Computed values

MoOCl4 adsorbed on aminated m-HfO2(001) (3.8 μ-NH2 and 3.8 μ-OH per nm²) (1.06 nm² surface unit cell) was studied in transition-state theory on rev-vdW-DF2//r2SCAN+rVV10 (remark: not checked against measurements; the slab has a lower form), where its Arrhenius E_des for intact molecular desorption at 250 °C equals 0.84 eV, its base-10 logarithm of the rate constant for desorption of the intact molecule in s⁻¹ at 150 °C equals 8.1, its base-10 logarithm of the rate constant for desorption of the intact molecule in s⁻¹ at 250 °C equals 10.0, its base-10 logarithm of the rate constant for desorption of the intact molecule in s⁻¹ at 350 °C equals 11.3 and its base-10 logarithm of the rate constant for desorption of the intact molecule in s⁻¹ at 450 °C equals 12.2.